DFT results

optPBE-vdW gives substitutional Cl on the O site (ClO) in Y4O (Pm-3m, no. 221) (substituted fraction x = 1/8) a DOS within ~0.4 eV of EF of 1.204 states/eV per atom. r2SCAN+SOC predicts that substitutional Ir on the In site (IrIn) in A15 Nb3In (substituted fraction x = 1/8) has a DOS within ~0.4 eV of EF of 1.125 states/eV per atom. r2SCAN+D4 predicts that substitutional Cd on the Zn site (CdZn) in MgAgZn (P-6m2, no. 187) (substituted fraction x = 1/12) has a DOS within ~0.4 eV of EF of 0.254 states/eV per atom. LDA gives MgAgF4 (P21/c, no. 14) a DOS within ~0.4 eV of EF of 0.349 states/eV per atom.